A surface N atom (bonded to H and 2 Si; 0.3 Å below the adsorbate-free surface's top heavy atom) beside reacted CH4 (split into CH3 (on Si) and H (on N)) on bare (0001) β-Si<sub>3</sub>N<sub>4</sub> (coverage 0.67 per nm²) was studied in PBEsol ΔSCF on r2SCAN+rVV10 geometries (remark: its lab check passed, but had no case like this; the surface is metastable, as it has a lower form; other products may be lower), where its BE(N 1s) relative to E<sub>vac</sub> of the surface prior to adsorption (single-line experimental calibration) equals 404.35 eV and its N 1s binding energy shift relative to the substrate peak equals 1.54 eV. An N atom (in C16H41HfN4; bonded to H, 2 C and Hf; donating an H bond to O) of reacted Hf(NEt2)4 (turned into C16H41HfN4 (with H from the slab, on O)) on amorphous SiO2 with 4.1 OH per nm² (coverage 0.34 per nm²) was studied in r2SCAN ΔSCF on r2SCAN+rVV10 geometries (remark: its lab check passed, but had no case like this; one small patch, and a learned potential made the glass; the surface is metastable, as it has a lower form; other products may be lower), where its BE(N 1s) relative to E<sub>vac</sub> of the surface prior to adsorption (single-line experimental calibration) equals 405.17 eV.